1. bare W(110) slab, SiH2I2 adsorbed on a full inhibitor layer of aniline (bound by aniline → C6H6N* + ½ H2; 2.0 per nm²), 1.48 nm² of surface per supercell: transition-state theory on r²SCAN+rVV10 (remark: not checked against measurements; with estimated vibrations) E_a(molecular desorption, 400 °C) in the Arrhenius rate law 3.15 eV, base-10 logarithm of the Arrhenius A factor for non-dissociative desorption in s⁻¹ at 400 °C 17.3, log10 of the first-order rate constant for molecular desorption in s⁻¹ at 250 °C -13.1, log10 of the first-order rate constant for molecular desorption in s⁻¹ at 400 °C -6.3, log10 of the first-order rate constant for molecular desorption in s⁻¹ at 550 °C -2.0
2. amorphous SiO2 with 4.1 OH per nm², (2,4-dimethylpentadienyl)(ethylcyclopentadienyl)ruthenium adsorbed on a full inhibitor layer of acetic acid (bound by AcOH + OH* → C2H3O2* + H2O; 3.4 per nm²), less one molecule per cell,, 1.45 nm² cell: transition-state theory on optB88-vdW//r²SCAN+rVV10 (remark: not checked against measurements; one patch of a glass that a learned potential made; the slab has a lower form; with estimated vibrations) E_a(molecular desorption, 250 °C) in the Arrhenius rate law 0.95 eV, log10 of the first-order rate constant for molecular desorption in s⁻¹ at 150 °C 7.6, log10 of the first-order rate constant for molecular desorption in s⁻¹ at 250 °C 9.8, log10 of the first-order rate constant for molecular desorption in s⁻¹ at 350 °C 11.2
3. a-Al2O3 (7.2 OH/nm²), MoO2Cl2 adsorbed on a full inhibitor layer of chlorotrimethylsilane (bound by SiMe3Cl + H* → SiC3H9* + HCl; 2.7 per nm²), less one molecule per cell,, 1.11 nm² of surface per supercell: transition-state theory on ωB97M-V//r²SCAN+rVV10 (remark: not checked against measurements; one patch of a glass that a learned potential made; the slab has a lower form; with estimated vibrations) E_a(molecular desorption, 400 °C) in the Arrhenius rate law 1.16 eV, log10 of the first-order rate constant for molecular desorption in s⁻¹ at 250 °C 6.7, log10 of the first-order rate constant for molecular desorption in s⁻¹ at 400 °C 9.2, log10 of the first-order rate constant for molecular desorption in s⁻¹ at 550 °C 10.8
4. bare Ru(0001), bis(cyclopentadienyl)ruthenium adsorbed on a full inhibitor layer of acetylacetone (enol) (bound by Hacac → C5H7O2* + ½ H2; 2.5 per nm²), 1.57 nm² cell: transition-state theory on r²SCAN+rVV10 (remark: not checked against measurements; with estimated vibrations) E_a(molecular desorption, 250 °C) in the Arrhenius rate law 0.71 eV, base-10 logarithm of the Arrhenius A factor for non-dissociative desorption in s⁻¹ at 250 °C 16.3, log10 of the first-order rate constant for molecular desorption in s⁻¹ at 150 °C 7.8, log10 of the first-order rate constant for molecular desorption in s⁻¹ at 250 °C 9.5, log10 of the first-order rate constant for molecular desorption in s⁻¹ at 350 °C 10.5
5. amorphous Si3N4 surface with 4.3 NH2 nm⁻² and 4.3 NH nm⁻², bis(ethylbenzene)molybdenum adsorbed on a full inhibitor layer of acetylacetone (enol) (bound by Hacac + NH2* → C5H7O2* + NH3; 3.4 per nm²), less one molecule per cell,, 1.16 nm² of surface per supercell: transition-state theory on r²SCAN+rVV10 (remark: not checked against measurements; crowded by its periodic images; one patch of a glass that a learned potential made; the slab has a lower form; with estimated vibrations) E_a(molecular desorption, 250 °C) in the Arrhenius rate law 0.83 eV, base-10 logarithm of the Arrhenius A factor for non-dissociative desorption in s⁻¹ at 250 °C 18.4, log10 of the first-order rate constant for molecular desorption in s⁻¹ at 150 °C 8.5, log10 of the first-order rate constant for molecular desorption in s⁻¹ at 250 °C 10.5, log10 of the first-order rate constant for molecular desorption in s⁻¹ at 350 °C 11.7
6. bare Mo(110) slab, dicarbonyl(methylcyclopentadienyl)(nitrosyl)molybdenum adsorbed on a full inhibitor layer of acetylacetone (enol) (bound by Hacac → C5H7O2* + ½ H2; 3.3 per nm²), 1.54 nm² of surface per supercell: transition-state theory on optB88-vdW//r²SCAN+rVV10 (remark: not checked against measurements; with estimated vibrations) E_a(molecular desorption, 250 °C) in the Arrhenius rate law 0.66 eV, log10 of the first-order rate constant for molecular desorption in s⁻¹ at 150 °C 10.0, log10 of the first-order rate constant for molecular desorption in s⁻¹ at 250 °C 11.5, log10 of the first-order rate constant for molecular desorption in s⁻¹ at 350 °C 12.5
7. bare Cu(111) slab, (tert-butyl)(dimethylamino)dimethylsilane adsorbed, 0.88 nm² of surface per supercell: transition-state theory on optB88-vdW//r²SCAN+rVV10 (remark: not checked against measurements) E_a(molecular desorption, 250 °C) in the Arrhenius rate law 0.82 eV, log10 of the first-order rate constant for molecular desorption in s⁻¹ at 150 °C 7.6, log10 of the first-order rate constant for molecular desorption in s⁻¹ at 250 °C 9.5, log10 of the first-order rate constant for molecular desorption in s⁻¹ at 350 °C 10.7, log10 of the first-order rate constant for molecular desorption in s⁻¹ at 450 °C 11.6
8. amorphous HfO2 with 6.7 OH per nm², dichlorobis(cyclopentadienyl)hafnium adsorbed on a full inhibitor layer of bis(dimethylamino)dimethylsilane (bound by SiMe2(NMe2)2 + H* → SiC4H12N* + C2H7N; 1.7 per nm²), 1.19 nm² cell: transition-state theory on optB88-vdW//r²SCAN+rVV10 (remark: not checked against measurements; one patch of a glass that a learned potential made; with estimated vibrations) E_a(molecular desorption, 250 °C) in the Arrhenius rate law 0.78 eV, log10 of the first-order rate constant for molecular desorption in s⁻¹ at 150 °C 8.4, log10 of the first-order rate constant for molecular desorption in s⁻¹ at 250 °C 10.2, log10 of the first-order rate constant for molecular desorption in s⁻¹ at 350 °C 11.4